First-principles data

AsBrW (#186) / PET-MAD-S 1.6+D3(BJ) (machine-learned potential) / wavenumber of the lowest-lying optical phonon at the Brillouin zone centre (negative if imaginary) 12.67 cm-1
Cd₂HgSSe₂ (#44) / DFT (PBEsol) / wavenumber of the lowest-lying optical phonon at the Brillouin zone centre (negative if imaginary) 28.67 cm-1
AlInO₃ (#161) / DFT (PBE) / wavenumber of the lowest-lying optical phonon at the Brillouin zone centre (negative if imaginary) 141.5 cm-1 / average electronic part of the relative permittivity 4.200
O₆SnSr₂Zr (#87) / rigid-ion Morse (force field) / wavenumber of the lowest-lying optical phonon at the Brillouin zone centre (negative if imaginary) -45.33 cm-1
C₂HfSi (#160) / SevenNet-l3i5 (machine-learned potential) / wavenumber of the lowest-lying optical phonon at the Brillouin zone centre (negative if imaginary) 141.0 cm-1
Hf4NbC3N2 (Imm2) / DFT (PBEsol) / wavenumber of the lowest-lying optical phonon at the Brillouin zone centre (negative if imaginary) 98.08 cm-1
Ag₂PdSn (#31) / PET-MAD-S 1.6 (machine-learned potential) / wavenumber of the lowest-lying optical phonon at the Brillouin zone centre (negative if imaginary) 58.69 cm-1
FeMnNiPt (#160) / MACE-MPA-0 (machine-learned potential) (remark: not the ground state) / wavenumber of the lowest-lying optical phonon at the Brillouin zone centre (negative if imaginary) 70.26 cm-1
BiCu₂Sn (#187) / PET-OMat-S (machine-learned potential) / wavenumber of the lowest-lying optical phonon at the Brillouin zone centre (negative if imaginary) 80.20 cm-1
MoN₃W₂ (#189) / PET-MAD-S 1.6 (machine-learned potential) / wavenumber of the lowest-lying optical phonon at the Brillouin zone centre (negative if imaginary) 30.43 cm-1
Cd₃S₃Se₂Zn₂ (#160) / PET-OMAD-S (machine-learned potential) / wavenumber of the lowest-lying optical phonon at the Brillouin zone centre (negative if imaginary) 28.79 cm-1
Ag₂Li (#164) / PET-OMAD-S (machine-learned potential) / wavenumber of the lowest-lying optical phonon at the Brillouin zone centre (negative if imaginary) 59.04 cm-1
In₂SeTe (#160) / r2SCAN+D3(BJ) / wavenumber of the lowest-lying optical phonon at the Brillouin zone centre (negative if imaginary) 37.32 cm-1
Co₂NiSi₂V (#31) / MACE-MPA-0 (machine-learned potential) / wavenumber of the lowest-lying optical phonon at the Brillouin zone centre (negative if imaginary) 88.59 cm-1
Fe₂NiPt (#47) / EAM (force field) / wavenumber of the lowest-lying optical phonon at the Brillouin zone centre (negative if imaginary) 92.78 cm-1
BrClN₂Ti₂ (#25) / PET-MAD-S 1.6+D3(BJ) (machine-learned potential) / wavenumber of the lowest-lying optical phonon at the Brillouin zone centre (negative if imaginary) 51.30 cm-1
CdCl₄Zn (#12) / PBE+D3(BJ) / wavenumber of the lowest-lying optical phonon at the Brillouin zone centre (negative if imaginary) 55.89 cm-1 / average electronic part of the relative permittivity 3.528
Ge₂SSe (#11) / rVV10 / wavenumber of the lowest-lying optical phonon at the Brillouin zone centre (negative if imaginary) 32.82 cm-1
Cu₅W (#182) / DFT (PBE) / wavenumber of the lowest-lying optical phonon at the Brillouin zone centre (negative if imaginary) 51.13 cm-1
AlAsINa (#69) / DFT (PBE) / wavenumber of the lowest-lying optical phonon at the Brillouin zone centre (negative if imaginary) 38.02 cm-1 / average electronic part of the relative permittivity 7.523
CHfN₂Ti₂ (#139) / DFT (PBEsol) / wavenumber of the lowest-lying optical phonon at the Brillouin zone centre (negative if imaginary) 187.5 cm-1
AlInNSb (#156) / r2SCAN meta-GGA / wavenumber of the lowest-lying optical phonon at the Brillouin zone centre (negative if imaginary) 64.78 cm-1
ClIn₂N (#31) / DFT-LDA / wavenumber of the lowest-lying optical phonon at the Brillouin zone centre (negative if imaginary) 34.73 cm-1
Al₂CS (#160) / PET-MAD-S 1.6+D3(BJ) (machine-learned potential) / wavenumber of the lowest-lying optical phonon at the Brillouin zone centre (negative if imaginary) 150.6 cm-1